Simulation summary

NbWCN in P3m1, #156, biaxial ε∥ = +2.4%, (0001) plane; PET-OMAD-S (machine-learned potential); strain energy 20.57 meV atom⁻¹; direction-averaged in-plane stress σip (positive for tension) 12.55 GPa
Al3AsSb2 in I-4m2, #119; DFT (PBEsol) (remark: without LO-TO splitting); highest Γ-point phonon frequency 349 cm-1
CGeSi4 in Imm2, #44, uniaxially strained by +3% along [100]; DFT (PBEsol); mean atomic volume 16.9 Å3/atom
Co3IrSi4 in R3; PET-OMat-S (machine-learned potential); elastic modulus C44 95.68 GPa; Voigt-Reuss-Hill Poisson ratio ν_VRH 0.309; polycrystalline longitudinal sound velocity 6.369 km/s; polycrystalline transverse sound velocity 3.347 km/s; Debye temperature ΘD from the average sound velocity 491.9 K
HfSn2SiO8 in Cmmm, #65, +3% (001) biaxial strain, out-of-plane dimension fixed; revTPSS; direction-averaged hole mass mh (harmonic mean) 1.929 m0; strain energy 23.50 meV atom⁻¹; direction-averaged in-plane stress σip (positive for tension) 11.26 GPa
ordered Zr0.5Ti0.5N in P-6m2, #187; DFT (PBEsol) (remark: without LO-TO splitting); highest Γ-point phonon frequency 680 cm-1
ordered Hg0.5Zn0.5S in P63mc, #186, at the lattice parameters of HgZnSe2; HSE06 hybrid DFT; theoretical E_gap 0.84 eV
Ga2AsBi in P3m1, #156, uniaxially strained by -2% along [1-100]; SevenNet-0 (machine-learned potential); mean atomic volume 28.0 Å3/atom